## CsK<sub>4</sub>H<sub>5</sub>(110) slab [C2/m], 11.5 Å film
DFT (PBEsol) results
E<sub>vac</sub> − E<sub>CBM</sub>: 1.0 eV

## Sn<sub>2</sub>WMoS<sub>8</sub> [P3m1], neutral Sn vacancy defect (Vac<sub>Sn</sub>) (site 1 of 2), 36-atom cell
r²SCAN+D3(BJ) results
mean radial displacement of the defect's first coordination shell (positive outward): -0.145 Å
maximum atomic displacement in the host lattice: 0.163 Å